{"compound": "Cu2Cd2N", "space_group": "P4/mmm", "system": "at 6 GPa", "method": "r2SCAN", "a-axis length [angstrom]": 3.848, "D_calc [g/cc]": 8.326, "average nearest-neighbor distance [angstrom]": 2.191, "shortest bond length from Cu to its first coordination sphere [angstrom]": 1.924, "maximum first-shell bond length around copper [angstrom]": 1.924, "volumetric strain [%]": -7.061}
{"compound": "InCu7O4", "space_group": "P2/m, monoclinic", "system": "P = 2 GPa", "method": "PBEsol", "a-axis length [angstrom]": 4.221, "b-axis length [angstrom]": 5.677, "length of lattice vector c [angstrom]": 6.884, "D_calc [g/cc]": 6.405, "average nearest-neighbor distance [angstrom]": 1.881, "shortest bond length from O to its first coordination sphere [angstrom]": 1.824}
{"compound": "ordered Ge0.75Si0.25", "space_group": "C2/m, monoclinic", "system": "biaxial ε∥ = -1.6%, (100) plane", "method": "PBEsol", "a-axis length [angstrom]": 7.939, "b-axis length [angstrom]": 7.822, "length of lattice vector c [angstrom]": 6.768, "D_calc [g/cc]": 4.723, "average nearest-neighbor distance [angstrom]": 2.379, "shortest bond length from Ge to its first coordination sphere [angstrom]": 2.383}
{"compound": "InGa6As2Sb5", "space_group": "R3m, rhombohedral", "method": "PBEsol", "a-axis length [angstrom]": 4.276, "length of lattice vector c [angstrom]": 73.52, "D_calc [g/cc]": 5.528, "average nearest-neighbor distance [angstrom]": 2.585}
{"compound": "ZnPtF6", "space_group": "R-3, rhombohedral", "method": "PBEsol", "a-axis length [angstrom]": 4.989, "length of lattice vector c [angstrom]": 13.73, "D_calc [g/cc]": 6.304, "average nearest-neighbor distance [angstrom]": 1.952, "experiment": "a = 4.98, c = 13.83 Å (LiSbF6 type, powder), density = 6.31 g/cm³ (LiSbF6 type, powder)"}
{"compound": "Sc2In3Al2N7", "space_group": "R3m", "system": "+1% uniaxial strain along [0001]", "method": "r2SCAN", "a-axis length [angstrom]": 3.149, "length of lattice vector c [angstrom]": 54.52, "D_calc [g/cc]": 6.238, "average nearest-neighbor distance [angstrom]": 2.201, "shortest bond length from Al to its first coordination sphere [angstrom]": 2.128, "maximum first-shell bond length around aluminum [angstrom]": 2.143}
{"compound": "ordered In0.5Al0.5P", "space_group": "P-4m2, tetragonal", "method": "PBE", "a-axis length [angstrom]": 4.044, "length of lattice vector c [angstrom]": 5.734, "D_calc [g/cc]": 3.608, "average nearest-neighbor distance [angstrom]": 2.443}
{"compound": "Hf8C3N3", "space_group": "C2/m, monoclinic", "system": "biaxial ε∥ = +1%, (001) plane", "method": "r2SCAN", "a-axis length [angstrom]": 10.36, "b-axis length [angstrom]": 4.605, "length of lattice vector c [angstrom]": 9.063, "D_calc [g/cc]": 12.95, "average nearest-neighbor distance [angstrom]": 2.236, "shortest bond length from Hf to its first coordination sphere [angstrom]": 2.197}
{"compound": "InCuO", "space_group": "Cmme", "system": "at 5 GPa", "method": "PBEsol", "a-axis length [angstrom]": 6.013, "b-axis length [angstrom]": 8.829, "length of lattice vector c [angstrom]": 3.337, "D_calc [g/cc]": 7.287, "average nearest-neighbor distance [angstrom]": 1.987, "shortest bond length from In to its first coordination sphere [angstrom]": 2.292}
{"compound": "Al3As2Sb", "space_group": "P3m1, trigonal", "system": "under uniaxial strain of +1.5% in the [1-100] direction", "method": "PBEsol", "a-axis length [angstrom]": 4.161, "length of lattice vector c [angstrom]": 20.33, "D_calc [g/cc]": 3.880, "average nearest-neighbor distance [angstrom]": 2.507, "shortest bond length from As to its first coordination sphere [angstrom]": 2.471, "maximum first-shell bond length around arsenic [angstrom]": 2.521}
{"compound": "CrFePtPd", "space_group": "Pmm2", "method": "PBEsol", "a-axis length [angstrom]": 2.698, "b-axis length [angstrom]": 3.720, "length of lattice vector c [angstrom]": 5.343, "D_calc [g/cc]": 12.68, "average nearest-neighbor distance [angstrom]": 2.651, "shortest bond length from Fe to its first coordination sphere [angstrom]": 2.648}
{"compound": "ordered Sc0.75In0.25N", "space_group": "I4/mmm, tetragonal", "system": "biaxial ε∥ = +2%, (001) plane", "method": "PBEsol", "a-axis length [angstrom]": 4.601, "length of lattice vector c [angstrom]": 8.941, "D_calc [g/cc]": 5.364, "average nearest-neighbor distance [angstrom]": 2.214, "shortest bond length from N to its first coordination sphere [angstrom]": 2.158, "maximum first-shell bond length around nitrogen [angstrom]": 2.312}
{"compound": "GaAlP2", "space_group": "P3m1", "method": "r2SCAN", "a-axis length [angstrom]": 3.865, "length of lattice vector c [angstrom]": 18.93, "D_calc [g/cc]": 3.227, "average nearest-neighbor distance [angstrom]": 2.365}
{"compound": "ScPb2NbO6", "space_group": "Amm2, orthorhombic", "system": "biaxial ε∥ = +1%, (100) plane", "method": "PBE", "a-axis length [angstrom]": 8.055, "b-axis length [angstrom]": 5.948, "length of lattice vector c [angstrom]": 6.084, "D_calc [g/cc]": 7.386, "average nearest-neighbor distance [angstrom]": 2.043, "shortest bond length from Pb to its first coordination sphere [angstrom]": 2.399}
{"compound": "ordered Ga0.5Al0.5N", "space_group": "Cm, monoclinic", "system": "biaxial ε∥ = -1%, (100) plane", "method": "PBEsol", "a-axis length [angstrom]": 11.62, "b-axis length [angstrom]": 3.115, "length of lattice vector c [angstrom]": 7.383, "D_calc [g/cc]": 4.805, "average nearest-neighbor distance [angstrom]": 1.897, "shortest bond length from N to its first coordination sphere [angstrom]": 1.876}
{"compound": "KEuHfWO6", "space_group": "F-43m", "system": "at 1.5 GPa", "method": "PBEsol", "a-axis length [angstrom]": 8.001, "D_calc [g/cc]": 8.420, "average nearest-neighbor distance [angstrom]": 2.132, "shortest bond length from Hf to its first coordination sphere [angstrom]": 2.057, "maximum first-shell bond length around hafnium [angstrom]": 2.057, "volumetric strain [%]": -0.769}